DFT results

Calculations on LaMgAuGa2 (Imm2) with r²SCAN yield a Fermi-level density of states of 0.41 per eV per atom. Calculations on ZnCsH3 (P21/c) with r²SCAN yield an energy above the convex hull of 0.0 meV/atom, a cohesive energy of 2.08 eV/atom and a ρ of 3.34 g/cm^3. With r²SCAN, we obtain for NaNO (P21/c) an electron mass parallel to the b-axis of 4.4 m_e, an electron m* at 13° relative to [10−1] of 6.1 m_e and an electron m* at 3° relative to [101] of 12 m_e. With r2SCAN+U, we obtain for Ba3U2PuO9 (Cm) a Pu atomic magnetic moment μ(Pu) of 4.24 Bohr magnetons.